{"compound": "C16H16Cl2O2Sn", "space_group": "#9", "method": "r2SCAN+rVV10", "Vzz(Sn) [×10²¹ V/m²]": 50.9, "Sn-site field-gradient asymmetry parameter": 0.12}
{"compound": "Ba13Nb14O42", "space_group": "#2", "method": "r2SCAN", "N_5d(EF) of Ba in states/(eV·Ba atom)": 0.042, "N_4d(EF) of Nb in states/(eV·Nb atom)": 0.95, "N_2p(EF) of O in states/(eV·O atom)": 0.050}
{"compound": "Ca7TiN6", "space_group": "#72", "method": "r2SCAN", "effective hole mass along the crystallographic c axis [mₑ]": 1.5, "hole mass along the b-axis [mₑ]": 2.2, "mh* (∥ a) [mₑ]": 3.3}
{"compound": "Ba3BiZr2O9", "space_group": "#164", "method": "r2SCAN", "B/G ratio": 1.73, "longitudinal sound velocity [km s⁻¹]": 6.17, "transverse sound velocity [km s⁻¹]": 3.53, "mean sound speed [km s⁻¹]": 3.92, "θ_Debye [K]": 468, "glass limit of κ_lat [W m-1 K-1]": 1.2}
{"compound": "NiRhPtZn", "space_group": "#119", "method": "r2SCAN", "Vzz(Zn) [×10²¹ V/m²]": -1.51, "Zn-site field-gradient asymmetry parameter": 0.00, "magnitude of e²qQ/h at the Zn site [MHz]": 4.46, "Zn NQR frequency ν_NQR (highest line) [MHz]": 1.34}
{"compound": "CaPtAu2Ga4", "space_group": "R-3m", "method": "r2SCAN", "absorption cross section per particle volume (C_abs/V) for a small sphere immersed in water, 400 to 700 nm [μm²/μm³]": 13, "absorption cross section per particle volume (C_abs/V) for a small sphere immersed in water, 700 to 1350 nm [μm²/μm³]": 2.8}
{"compound": "YSc2Cu", "space_group": "#62", "method": "r2SCAN", "product of resistivity and electron mean free path along the least favourable axis [×10⁻¹⁶ Ω m²]": 92.5}
{"compound": "C22H12N2", "space_group": "#14", "method": "r2SCAN+rVV10", "E above hull [meV/atom]": 292, "cohesive energy per atom [eV/atom]": 5.60, "theoretical density [g/cm3]": 1.44}
{"compound": "LiAgNpCl6", "space_group": "#163", "method": "r2SCAN+U", "net magnetization [μB per atom]": 0.33}
{"compound": "AgMoBr6", "space_group": "#148", "method": "r2SCAN+U+rVV10", "net magnetization [T]": 0.055, "Fermi-level spin polarization [%]": 100}
{"compound": "Ba4YNp3O12", "space_group": "C2/m", "method": "r2SCAN", "hole mass along the b-axis [mₑ]": 15, "hole eff. mass (17° from ab-plane normal) [mₑ]": 15, "mh* (17° from a) [mₑ]": 28}
{"compound": "ScTa2Ru3", "space_group": "#123", "method": "r2SCAN", "reflection dip wavelength λ_dip [nm]": 700, "R at the reflectance dip [%]": 49}
{"compound": "SmFeC2", "space_group": "Amm2", "method": "r2SCAN", "elastic constant C11 [GPa]": 218, "elastic constant C12 [GPa]": 54.1, "elastic constant C13 [GPa]": 78.3, "elastic constant C22 [GPa]": 356, "elastic constant C23 [GPa]": 120, "elastic constant C33 [GPa]": 291}
{"compound": "Mg6ZnBi", "space_group": "#38", "method": "r2SCAN", "CIE L*": 92, "colour parameter a*": -2, "CIE b*": -1, "metric chroma C*ab": 2}
{"compound": "Ta4ZnGe", "space_group": "#124", "method": "r2SCAN", "occupation n_4p per Ge atom": 3.0, "centroid of the occupied Ge 4p PDOS (EF = 0) [eV]": -4.42}
{"compound": "RbCeRhS3", "space_group": "#11", "method": "r2SCAN+rVV10", "centroid of the occupied Rh 4d PDOS (EF = 0) [eV]": -2.80, "occupation n_3p per S atom": 4.6, "centroid of the occupied S 3p PDOS (EF = 0) [eV]": -3.36}
{"compound": "Rb3SbSe4", "space_group": "#217", "method": "r2SCAN+rVV10 shifted to the HSE06 gap", "direct absorption coefficient at 589 nm [per μm]": 0.00, "photovoltaic efficiency limit of a 0.5 μm film from direct optical transitions [%]": 6.0}
{"compound": "C10H12N2O6S2", "space_group": "#14", "method": "r2SCAN+rVV10", "magnitude of e²qQ/h at the S site [MHz]": 2.53, "S NQR frequency ν_NQR (highest line) [MHz]": 1.33}
{"compound": "CaPd7", "space_group": "Fm-3m", "method": "r2SCAN", "remark": "metallic, and in good metals electrons carry most of the heat", "electronic part of the thermal conductivity at room temperature derived from the electrical resistivity via the W–F law [W m-1 K-1]": 45, "B/G ratio": 3.57, "longitudinal sound velocity [km s⁻¹]": 4.41, "transverse sound velocity [km s⁻¹]": 1.99, "mean sound speed [km s⁻¹]": 2.24, "θ_Debye [K]": 266, "glass limit of κ_lat [W m-1 K-1]": 0.74}
{"compound": "Nb3WSe8", "space_group": "#8", "method": "r2SCAN+rVV10", "Vzz(W) [×10²¹ V/m²]": -17.6, "W-site field-gradient asymmetry parameter": 0.24}
{"compound": "La5Co2Sb", "space_group": "I4/mcm", "system": "121Sb Mössbauer spectrum", "method": "r2SCAN", "Sb isomer shift relative to InSb [mm/s]": 1.41, "Sb Mössbauer quadrupole coupling constant e²qQ [mm/s]": 0.43, "Vzz(Sb) [×10²¹ V/m²]": -0.99, "Sb-site field-gradient asymmetry parameter": 0.93}
{"compound": "Y2Pt4Al3", "space_group": "#64", "method": "r2SCAN", "unscreened Drude plasma frequency ħω_p [eV]": 3.25, "unscreened plasma energy (minimum over polarisation directions) [eV]": 3.11, "lowest bulk plasmon energy [eV]": 14.71, "plasmonic quality factor −ε1/ε2 at 633 nm": 0.08, "absorptance averaged over the solar spectrum in the opaque limit [%]": 42, "light transmittance τv of a 10 nm layer [%]": 29}
{"compound": "Li3NiIn2O6", "space_group": "#12", "method": "r2SCAN+U", "atomic volume [Å^3/atom]": 10.1}
{"compound": "HfNbGe", "space_group": "#139", "method": "r2SCAN", "ħω_p [eV]": 4.54, "Fermi velocity vF (rms) [×10⁵ m/s]": 5.62, "λ × ρ0 [×10⁻¹⁶ Ω m²]": 14.5, "smallest intraband plasma frequency [eV]": 3.99, "largest principal plasma frequency [eV]": 4.80, "product of bulk resistivity and mean free path (ρ0λ) along the optimal axis [×10⁻¹⁶ Ω m²]": 13.5}
{"compound": "GaCr3N2", "space_group": "#63", "method": "r2SCAN", "G-modulus [GPa]": 129, "E-modulus [GPa]": 310, "negative ratio of transverse to axial strain": 0.20, "theoretical density [g/cm3]": 6.52, "bulk modulus (K) [GPa]": 174, "universal anisotropy factor AU": 0.04}
{"compound": "Ba2HfNbN4", "space_group": "P4mm", "method": "r2SCAN", "calculated band gap with SOC [eV]": 0.00}
{"compound": "Y2Al2Sn", "space_group": "#65", "method": "r2SCAN", "mean Bader charge on yttrium atoms [e]": 1.40, "mean Bader charge on aluminum atoms [e]": -0.73, "mean Bader charge on tin atoms [e]": -1.33}
{"compound": "K3AgNp2Se6", "space_group": "#12", "method": "r2SCAN+rVV10", "shortest Np–Se bond length [angstrom]": 2.84, "shortest Ag–Se bond length [angstrom]": 2.94, "shortest K–Se bond length [angstrom]": 3.21}
{"compound": "Mg13Ir", "space_group": "#12", "method": "r2SCAN", "elastic constant C44 [GPa]": 32.9, "elastic constant C55 [GPa]": 37.7, "elastic constant C66 [GPa]": 38.9, "elastic constant C15 [GPa]": -1.9, "elastic constant C25 [GPa]": 5.7, "elastic constant C35 [GPa]": -3.6}
{"compound": "AgZn2Ga8", "space_group": "C2/m", "method": "r2SCAN", "CIE L*": 90, "colour parameter a*": 1, "CIE b*": -1, "metric chroma C*ab": 1}
{"compound": "Cu2CoF6", "space_group": "#9", "method": "r2SCAN+U", "G-modulus [GPa]": 23.1, "E-modulus [GPa]": 61.3, "negative ratio of transverse to axial strain": 0.33, "theoretical density [g/cm3]": 4.70, "bulk modulus (K) [GPa]": 49.5, "universal anisotropy factor AU": 2.1}
{"compound": "C5H4AgN2O6Re", "space_group": "#14", "method": "r2SCAN+rVV10", "Vzz(Ag) [×10²¹ V/m²]": -16.3, "Ag-site field-gradient asymmetry parameter": 0.34, "Vzz(Re) [×10²¹ V/m²]": 5.99, "Re-site field-gradient asymmetry parameter": 0.29, "magnitude of e²qQ/h at the Re site [MHz]": 281, "Re NQR frequency ν_NQR (highest line) [MHz]": 82.9}